Computed values

We ran MACE-MPA-0+D3(BJ) (machine-learned potential) on tantala (Ta2O5) (Pmm2, no. 25) (remark: doubtful) and found that its E_form is -3.00 eV/atom. As measured, Ta2O5 (orthorhombic) has a formation enthalpy of -2048 kJ/mol.
We ran MACE-MPA-0 (machine-learned potential) on Ca4RbAsO3 (P-6m2, no. 187) and found that its E_form is -1.97 eV/atom.
We ran SCAN on Hf3CN2 (Immm) (remark: doubtful: it includes the strain energy of another functional's geometry) and found that its E_form is -1.75 eV/atom.
We ran DFT-PBEsol on Ga3Al2As5 (R3m) and found that its E_form is -0.36 eV/atom.